Simulation summary

Compound, Space group, Case, Functional, Result
C6Cl4O2, P21/c, "+1.5% biaxial strain in the (001) plane, other dimensions held", HSE06+D3, nearest-neighbor distance averaged over all atoms 1.413 Å; minimum first-shell distance around O 1.212 Å; longest O bond length in the first coordination shell 1.212 Å
rhombohedral Ni2Co4Ir, "R3m, no. 160", -, PET-OMat-S (machine-learned potential), frequency of the lowest Γ-point optical mode (negative values denote imaginary frequencies) 57.18 cm⁻¹
tetragonal Al2Rh4FeMg, "P4/mmm, no. 123", -, LDA, net spin moment 0.54 μB/atom
rhombohedral KB2BiO6, "R-3, no. 148", -, r²SCAN, C33 54.94 GPa; C44 20.94 GPa; Poisson's ratio from the Hill-averaged bulk and shear moduli 0.267; polycrystalline longitudinal sound velocity 4.665 km s⁻¹; transverse wave speed cT in a polycrystalline solid 2.628 km s⁻¹; Debye temperature from elastic wave velocities 365.8 K